Calculated properties

Within r2SCAN, a (11-20)-oriented rhombohedral CdZn3S4 surface (R3m, rhombohedral) (7.7 Å film) is found to have an electron affinity of 3.6 eV.

A sheet of Mo2SeTe3 (P2/m) (1 layer) was studied in r2SCAN (remark: doubtful), where its electron affinity equals 3.7 eV.

a (010)-oriented monoclinic Sr2SbSnP surface (P2_1/m, monoclinic) (13.2 Å film) was studied in HISS, where its electron affinity equals 3.4 eV.

Within PBEsol, a (10-10)-oriented hexagonal BaO surface (P6_3/mmc, hexagonal) (7.8 Å film) is found to have an electron affinity of 1.1 eV. In experiments on BaO (Fm-3m), the electron affinity is 1 eV.

A film with its surfaces parallel to the (11-20) planes of RbNaTlBi (about 11 Å thick (on the ordered crystal's own axes), with In for the outermost Na) was studied in HSE06, where its electron affinity equals 2.9 eV.

a (001)-oriented monoclinic Ba2Ag2S2Se surface (C2/m, monoclinic) (17.8 Å film) was studied in HSE06, where its electron affinity equals 2.8 eV.

Within PBEsol, a (100)-oriented orthorhombic Na4LiI5 surface (Immm, orthorhombic) (6.7 Å film) is found to have an electron affinity of 2.4 eV.

Within rVV10, an atomically thin sheet of monoclinic ZrPtSe4 (C2/m, monoclinic) (1 layer) is found to have an electron affinity of 4.8 eV.

a (11-20)-oriented rhombohedral In3Al2N4As surface (R3m, rhombohedral) (3.5 Å film) was studied in r²SCAN+SOC, where its electron affinity equals 3.8 eV.

Within PBEsol, the (010) surface of Sr2OTe (Cmcm) (14.6 Å film) is found to have an electron affinity of 1.6 eV.

Within SCAN, a (100)-oriented orthorhombic Al2PAs surface (Pca2_1, orthorhombic) (3.4 Å film) is found to have an electron affinity of 3.7 eV.

a (100)-oriented tetragonal MgZn2S3 surface (I-4m2, tetragonal) (3.8 Å film) was studied in r²SCAN+D4, where its electron affinity equals 3.0 eV.